First-principles data

IrSi (Pnma, No. 62), MnP prototype, b < a < c setting, [001] tensile loading, other stresses relaxed to zero by r²SCAN → lowest vibrational frequency of a small supercell strained 15% in tension (rigid translations removed, imaginary shown as negative) 1.51 THz
RuSi (Pm-3m, No. 221), biaxial tension, ε_xx = ε_yy, σ_zz = 0, z ⊥ (111) by r²SCAN (remark: past the first instability in r2SCAN) → frequency of the softest non-translational phonon mode in a small supercell under 6% biaxial strain (negative values denote imaginary modes) -1.24 THz, frequency of the softest non-translational phonon mode in a small supercell under 10% biaxial strain (negative values denote imaginary modes) -4.91 THz, frequency of the softest non-translational phonon mode in a small supercell under 16% biaxial strain (negative values denote imaginary modes) -6.56 THz